Computed values

Task: estimate the DFT-PBEsol result for Sc3Co6Cd2In (C2/m) (remark: doubtful: the cell and its end members may not have kept one structure).
Answer: ΔE_mix vs. P4/mmm ScCo2In and P4/mmm ScCo2Cd -1.764 meV/atom